indium zinc oxide (amorphous, 1 In per 5 Zn), O atom (bonded to 4 Zn; 3.14 Å from the defect) at interstitial H (charge +1; as a hydroxyl; nearest metals Zn at 2.3 Å, Zn at 2.3 Å, Zn at 2.6 Å, Zn at 2.6 Å and Zn at 2.7 Å) by r²SCAN (remark: not checked against measurements; a learned potential made the glass; without the cell's charged background, about 0.2 eV higher per unit of positive charge; with the core hole its sign may differ) → O 1s BE shift (initial state only) vs. mean O BE of the defect-free film -0.06 eV, initial-state ΔBE(O 1s) vs. the same atom without the defect 0.06 eV
amorphous In-Ga-Zn oxide (In:Ga:Zn = 4:1:1), O atom (bonded to 2 In and 1 Ga; 3.57 Å from the defect) at an O vacancy holding one H (charge -1; as H on metal; the missing O was bonded to 2 In, 1 Ga and 1 Zn; nearest metals In at 1.7 Å, Ga at 1.8 Å, Zn at 2.3 Å, In at 2.5 Å and Zn at 3.8 Å) by r²SCAN (remark: not checked against measurements; a learned potential made the glass; metals trap two of the electrons, and in HSE06 such forms are almost never as stable as charge +1; without the cell's charged background, about 0.2 eV higher per unit of positive charge; with the core hole its sign may differ) → O 1s BE shift (initial state only) vs. mean O BE of the defect-free film -0.26 eV, initial-state ΔBE(O 1s) vs. the same atom without the defect 0.01 eV
a-In2O3, O atom (bonded to 4 In; 3.36 Å from the defect) (the higher in shift of 2 such) at an O vacancy with one H 2.1 Å away (charge -1; as H on metal; the missing O was bonded to 3 In; the metals nearest to the vacant site are In at 1.6 Å, In at 1.8 Å, In at 2.1 Å, In at 3.6 Å and In at 3.8 Å) by r²SCAN (remark: not checked against measurements; a learned potential made the glass; it may ionize in a larger cell; metals trap two of the electrons, and in HSE06 such forms are almost never as stable as charge +1; without the cell's charged background, about 0.2 eV higher per unit of positive charge; with the core hole its sign may differ) → O 1s BE shift (initial state only) vs. mean O BE of the defect-free film 0.34 eV, initial-state ΔBE(O 1s) vs. the same atom without the defect 0.02 eV
amorphous InGaZnO4 cooled from the melt at 3 K/ps, O atom (bonded to 2 In and 1 Ga; 3.28 Å from the defect) at an O vacancy with one H 2.9 Å away (charge -1; as H on metal; the missing O was bonded to 3 In; the metals nearest to the vacant site are In at 1.9 Å, In at 1.9 Å, In at 2.0 Å, Zn at 2.9 Å and Ga at 3.5 Å) by r²SCAN (remark: not checked against measurements; a learned potential made the glass; metals trap two of the electrons, and in HSE06 such forms are almost never as stable as charge +1; includes a lasting rearrangement of the glass; without the cell's charged background, about 0.2 eV higher per unit of positive charge; with the core hole its sign may differ) → O 1s BE shift (initial state only) vs. mean O BE of the defect-free film -0.15 eV, initial-state ΔBE(O 1s) vs. the same atom without the defect -0.05 eV
a-InGaZnO (In:Ga:Zn = 2:3:1), O atom (neighbours Ga at 1.89 Å (which has 4 O), Zn at 2.02 Å (4 O), Zn at 2.04 Å (4 O), In at 2.13 Å (5 O); 2.64 Å from the defect) at an O vacancy (charge +2; the missing O was bonded to 2 In and 2 Ga; nearest metals Ga at 2.2 Å, In at 2.4 Å, In at 2.5 Å, Ga at 3.0 Å and Ga at 3.3 Å) by r²SCAN (remark: not checked against measurements; a learned potential made the glass; without the cell's charged background, about 0.2 eV higher per unit of positive charge; with the core hole its sign may differ) → O 1s BE shift (initial state only) vs. mean O BE of the defect-free film 1.23 eV, initial-state ΔBE(O 1s) vs. the same atom without the defect 0.61 eV
indium gallium oxide (amorphous, 1 In per 2 Ga), O atom (bonded to 1 In and 2 Ga; 3.63 Å from the defect) at interstitial H (charge +1; as a hydroxyl; nearest metals Ga at 2.5 Å, Ga at 2.7 Å, Ga at 2.7 Å, In at 2.7 Å and Ga at 3.3 Å) by r²SCAN (remark: not checked against measurements; a learned potential made the glass; without the cell's charged background, about 0.2 eV higher per unit of positive charge; with the core hole its sign may differ) → O 1s BE shift (initial state only) vs. mean O BE of the defect-free film 0.40 eV, initial-state ΔBE(O 1s) vs. the same atom without the defect 0.15 eV
amorphous Ga-Zn oxide (Ga:Zn = 1:5), O atom (bonded to 2 Ga and 1 Zn; 3.05 Å from the defect) at interstitial H (charge -1; as H on metal; nearest metals Zn at 1.6 Å, Zn at 1.7 Å, Zn at 2.7 Å, Zn at 2.9 Å and Zn at 3.0 Å) by r²SCAN (remark: not checked against measurements; a learned potential made the glass; usually not the lowest form at this charge; includes a lasting rearrangement of the glass; without the cell's charged background, about 0.2 eV higher per unit of positive charge; with the core hole its sign may differ) → O 1s BE shift (initial state only) vs. mean O BE of the defect-free film 0.05 eV, initial-state ΔBE(O 1s) vs. the same atom without the defect -0.03 eV
a-InGaZnO (In:Ga:Zn = 1:4:1), O atom (bonded to 3 Ga; 3.44 Å from the defect) at an O vacancy (charge 0; the missing O was bonded to 3 Ga; nearest metals Ga at 1.5 Å, Ga at 1.6 Å, Ga at 2.6 Å, Ga at 3.5 Å and Zn at 3.5 Å) by r²SCAN (remark: not checked against measurements; a learned potential made the glass; with the core hole its sign may differ) → O 1s BE shift (initial state only) vs. mean O BE of the defect-free film 0.42 eV, initial-state ΔBE(O 1s) vs. the same atom without the defect 0.14 eV
a-InGaZnO (In:Ga:Zn = 1:3:2), O atom (neighbours Ga at 1.78 Å (which has 4 O), Zn at 1.91 Å (5 O), Zn at 1.93 Å (3 O); 2.75 Å from the defect) at an O vacancy holding one H (charge -1; as H on metal; the missing O was bonded to 2 Ga and 1 Zn; nearest metals Ga at 1.5 Å, Ga at 1.7 Å, Zn at 2.3 Å, Ga at 3.2 Å and Ga at 3.3 Å) by r²SCAN (remark: not checked against measurements; a learned potential made the glass; metals trap two of the electrons, and in HSE06 such forms are almost never as stable as charge +1; without the cell's charged background, about 0.2 eV higher per unit of positive charge; with the core hole its sign may differ) → O 1s BE shift (initial state only) vs. mean O BE of the defect-free film -0.51 eV, initial-state ΔBE(O 1s) vs. the same atom without the defect -0.28 eV
amorphous In-Ga-Zn oxide (In:Ga:Zn = 2:1:3), O atom (bonded to 1 In, 1 Ga and 1 Zn; 2.66 Å from the defect) at interstitial H (charge -1; as H on metal; nearest metals Zn at 1.7 Å, Zn at 1.8 Å, Zn at 1.9 Å, Ga at 3.5 Å and In at 3.5 Å) by r²SCAN (remark: not checked against measurements; a learned potential made the glass; usually not the lowest form at this charge; includes a lasting rearrangement of the glass; without the cell's charged background, about 0.2 eV higher per unit of positive charge; with the core hole its sign may differ) → O 1s BE shift (initial state only) vs. mean O BE of the defect-free film -0.06 eV, initial-state ΔBE(O 1s) vs. the same atom without the defect -0.01 eV
indium zinc oxide (amorphous, 2 In per 1 Zn), O atom (bonded to 3 In and 1 Zn; 2.96 Å from the defect) at interstitial H (charge -1; as H on metal; nearest metals In at 1.7 Å, Zn at 1.8 Å, In at 2.1 Å, In at 3.3 Å and In at 3.4 Å) by r²SCAN (remark: not checked against measurements; a learned potential made the glass; usually not the lowest form at this charge; without the cell's charged background, about 0.2 eV higher per unit of positive charge; with the core hole its sign may differ) → O 1s BE shift (initial state only) vs. mean O BE of the defect-free film 0.11 eV, initial-state ΔBE(O 1s) vs. the same atom without the defect -0.20 eV
a-InGaZnO (In:Ga:Zn = 3:2:1), O atom (bonded to 1 In and 3 Zn; 3.98 Å from the defect) at interstitial H (charge +1; as a hydroxyl; nearest metals In at 2.6 Å, In at 2.6 Å, Ga at 2.6 Å, Ga at 2.7 Å and In at 3.0 Å) by r²SCAN (remark: not checked against measurements; a learned potential made the glass; without the cell's charged background, about 0.2 eV higher per unit of positive charge; with the core hole its sign may differ) → O 1s BE shift (initial state only) vs. mean O BE of the defect-free film 0.23 eV, initial-state ΔBE(O 1s) vs. the same atom without the defect 0.07 eV
indium zinc oxide (amorphous, 1 In per 3 Zn), O atom (bonded to 4 Zn; 2.95 Å from the defect) at interstitial H (charge +1; as a hydroxyl; nearest metals Zn at 2.4 Å, Zn at 2.5 Å, Zn at 2.7 Å, In at 2.8 Å and Zn at 3.0 Å) by r²SCAN (remark: not checked against measurements; a learned potential made the glass; without the cell's charged background, about 0.2 eV higher per unit of positive charge; with the core hole its sign may differ) → O 1s BE shift (initial state only) vs. mean O BE of the defect-free film 0.70 eV, initial-state ΔBE(O 1s) vs. the same atom without the defect 0.10 eV
amorphous In-Ga oxide (In:Ga = 1:5), O atom (bonded to 3 Ga; 3.04 Å from the defect) at an O vacancy holding one H (charge -1; as H on metal; the missing O was bonded to 1 In and 2 Ga; nearest metals Ga at 1.6 Å, In at 1.7 Å, Ga at 2.2 Å, Ga at 3.3 Å and In at 3.4 Å) by r²SCAN (remark: not checked against measurements; a learned potential made the glass; metals trap two of the electrons, and in HSE06 such forms are almost never as stable as charge +1; includes a lasting rearrangement of the glass; without the cell's charged background, about 0.2 eV higher per unit of positive charge; with the core hole its sign may differ) → O 1s BE shift (initial state only) vs. mean O BE of the defect-free film -0.34 eV, initial-state ΔBE(O 1s) vs. the same atom without the defect 0.01 eV
a-InGaZnO (In:Ga:Zn = 3:1:1), O atom (bonded to 3 In; to 4 In without the defect; 3.51 Å from the defect) at an O vacancy with one H 2.7 Å away (charge -1; as H on metal; the missing O was bonded to 2 In and 1 Ga; the metals nearest to the vacant site are In at 1.5 Å, Ga at 1.7 Å, In at 2.9 Å, Zn at 3.2 Å and In at 3.3 Å) by r²SCAN (remark: not checked against measurements; a learned potential made the glass; metals trap two of the electrons, and in HSE06 such forms are almost never as stable as charge +1; includes a lasting rearrangement of the glass; without the cell's charged background, about 0.2 eV higher per unit of positive charge; with the core hole its sign may differ) → O 1s BE shift (initial state only) vs. mean O BE of the defect-free film 0.00 eV, initial-state ΔBE(O 1s) vs. the same atom without the defect -0.40 eV
amorphous Ga-Zn oxide (Ga:Zn = 1:1), O atom (neighbours Ga at 1.87 Å (which has 4 O), Zn at 1.97 Å (4 O), Zn at 2.05 Å (4 O), Zn at 2.07 Å (4 O)), defect-free, quenched sample 7 by r²SCAN (remark: not checked against measurements; a learned potential made the glass) → O 1s BE shift (initial state only) vs. mean O BE of the defect-free film 0.31 eV
a-Ga2O3, O atom (bonded to 3 Ga; to 2 Ga without the defect; 2.08 Å from the defect) at interstitial H (charge -1; as H on metal; nearest metals Ga at 1.5 Å, Ga at 2.5 Å, Ga at 2.8 Å, Ga at 3.2 Å and Ga at 3.4 Å) by r²SCAN (remark: not checked against measurements; a learned potential made the glass; usually not the lowest form at this charge; without the cell's charged background, about 0.2 eV higher per unit of positive charge; with the core hole its sign may differ) → O 1s BE shift (initial state only) vs. mean O BE of the defect-free film -0.82 eV, initial-state ΔBE(O 1s) vs. the same atom without the defect -0.36 eV
amorphous In-Ga-Zn oxide (In:Ga:Zn = 5:1:3), O atom (bonded to 1 In and 2 Ga; 3.46 Å from the defect) at interstitial H (charge -1; as H on metal; nearest metals Zn at 1.7 Å, In at 1.9 Å, In at 2.7 Å, In at 3.3 Å and Ga at 3.3 Å) by r²SCAN (remark: not checked against measurements; a learned potential made the glass; usually not the lowest form at this charge; without the cell's charged background, about 0.2 eV higher per unit of positive charge; with the core hole its sign may differ) → O 1s BE shift (initial state only) vs. mean O BE of the defect-free film 0.56 eV, initial-state ΔBE(O 1s) vs. the same atom without the defect -0.04 eV
indium zinc oxide (amorphous, 1 In per 2 Zn), O atom (bonded to 1 In and 2 Zn; to 1 In and 3 Zn without the defect; 1.75 Å from the defect) at interstitial H (charge +1; as a hydroxyl; nearest metals Zn at 2.3 Å, Zn at 2.5 Å, Zn at 2.5 Å, In at 2.6 Å and Zn at 2.7 Å) by r²SCAN (remark: not checked against measurements; a learned potential made the glass; without the cell's charged background, about 0.2 eV higher per unit of positive charge; with the core hole its sign may differ) → O 1s BE shift (initial state only) vs. mean O BE of the defect-free film -0.34 eV, initial-state ΔBE(O 1s) vs. the same atom without the defect 0.19 eV
gallium zinc oxide (amorphous, 2 Ga per 1 Zn), O atom (bonded to 2 Ga and 1 Zn; 2.76 Å from the defect) (the lower in shift of 2 such) at an O vacancy with one H 3.6 Å away (charge -1; as H on metal; the missing O was bonded to 2 Ga and 1 Zn; the metals nearest to the vacant site are Ga at 1.5 Å, Ga at 1.6 Å, Zn at 2.1 Å, Ga at 3.2 Å and Ga at 3.2 Å) by r²SCAN (remark: not checked against measurements; a learned potential made the glass; metals trap two of the electrons; includes a lasting rearrangement of the glass; without the cell's charged background, about 0.2 eV higher per unit of positive charge; with the core hole its sign may differ) → O 1s BE shift (initial state only) vs. mean O BE of the defect-free film -0.09 eV, initial-state ΔBE(O 1s) vs. the same atom without the defect -0.35 eV
amorphous In-Ga-Zn oxide (In:Ga:Zn = 1:2:1), O atom (neighbours Zn at 1.93 Å (which has 4 O), Ga at 1.96 Å (4 O), In at 2.14 Å (5 O), In at 2.58 Å (6 O); 2.04 Å from the defect) at an O vacancy with one H 3.9 Å away (charge -1; as H on metal; the missing O was bonded to 1 In, 2 Ga and 1 Zn; the metals nearest to the vacant site are Ga at 1.8 Å, In at 2.0 Å, In at 2.2 Å, Zn at 2.5 Å and In at 3.2 Å) by r²SCAN (remark: not checked against measurements; a learned potential made the glass; the structure isn't a minimum in HSE06; metals trap two of the electrons, and in HSE06 such forms are almost never as stable as charge +1; without the cell's charged background, about 0.2 eV higher per unit of positive charge; with the core hole its sign may differ) → O 1s BE shift (initial state only) vs. mean O BE of the defect-free film -0.57 eV, initial-state ΔBE(O 1s) vs. the same atom without the defect -0.63 eV
a-InGaZnO (In:Ga:Zn = 1:3:6), O atom (bonded to 4 Zn; 2.93 Å from the defect) at an O vacancy with one H 2.9 Å away (charge -1; as H on metal; the missing O was bonded to 1 Ga and 2 Zn; the metals nearest to the vacant site are Ga at 1.5 Å, Zn at 1.7 Å, Zn at 1.8 Å, Zn at 2.7 Å and Ga at 3.3 Å) by r²SCAN (remark: not checked against measurements; a learned potential made the glass; metals trap two of the electrons, and in HSE06 such forms are almost never as stable as charge +1; without the cell's charged background, about 0.2 eV higher per unit of positive charge; with the core hole its sign may differ) → O 1s BE shift (initial state only) vs. mean O BE of the defect-free film -0.21 eV, initial-state ΔBE(O 1s) vs. the same atom without the defect 0.21 eV
gallium zinc oxide (amorphous, 1 Ga per 2 Zn), O atom (bonded to 1 Ga and 2 Zn; 3.59 Å from the defect) at an O vacancy holding one H (charge -1; as H on metal; the missing O was bonded to 1 Ga and 3 Zn; nearest metals Zn at 1.8 Å, Zn at 1.9 Å, Zn at 1.9 Å, Ga at 2.3 Å and Zn at 3.2 Å) by r²SCAN (remark: not checked against measurements; a learned potential made the glass; metals trap two of the electrons, and in HSE06 such forms are almost never as stable as charge +1; without the cell's charged background, about 0.2 eV higher per unit of positive charge; with the core hole its sign may differ) → O 1s BE shift (initial state only) vs. mean O BE of the defect-free film -0.86 eV, initial-state ΔBE(O 1s) vs. the same atom without the defect -0.30 eV
amorphous In-Ga-Zn oxide (In:Ga:Zn = 1:1:2), O atom (bonded to 1 In and 2 Zn; 2.79 Å from the defect) at interstitial H (charge -1; as H on metal; nearest metals Ga at 1.6 Å, In at 2.2 Å, Zn at 2.6 Å, Zn at 2.7 Å and Ga at 3.6 Å) by r²SCAN (remark: not checked against measurements; a learned potential made the glass; usually not the lowest form at this charge; includes a lasting rearrangement of the glass; without the cell's charged background, about 0.2 eV higher per unit of positive charge; with the core hole its sign may differ) → O 1s BE shift (initial state only) vs. mean O BE of the defect-free film -0.56 eV, initial-state ΔBE(O 1s) vs. the same atom without the defect -0.07 eV